Calculated properties

[r²SCAN] Cu3Au-type Ni3Sn: shear modulus μ = 86 GPa, E = 224 GPa
[r²SCAN] A15 V3Au: total magnetic moment per atom = 0.00 μB/atom
[r2SCANh] rhombohedral CaSnN2 in #166: total magnetic moment per atom = 0.00 μB/atom
[r²SCAN] monoclinic Na2CoO3 in #12: enthalpy of formation = -1.47 eV per atom
[r2SCAN+U ΔSCF] rhombohedral Ca2Lu2O5 in #166: Stokes shift of divalent europium = 0.54 eV
[r²SCAN] NdFeN2 in P3121 (remark: 4f moments left out): maximum on-site magnetic moment = 2.93 μ_B, magnetization = 0.00 T, ferromagnetic stabilization energy relative to the lowest competing magnetic order = -720 meV per magnetic atom
[PBE] LiBaPrTe3 in Cmcm (remark: 4f moments left out): total magnetic moment per atom = 0.00 μB/atom
[r²SCAN] rhombohedral Ir3Ga2S2 in #166: calculated band gap E_g = 0.00 eV